Computed values

- wurtzite gallium nitride, Be-In pair (Be_Ga–In_Ga), charge 0, spin 1/2, about C1 symmetry, nucleus: Ga with 4 N at 1.93 to 1.96 Å, 1.94 Å from the atom with the most spin: r2SCAN on HSE06 geometries ⁶⁹Ga quadrupolar coupling constant C_Q 13.8 MHz, Voronoi atomic spin population ρ -0.006 electrons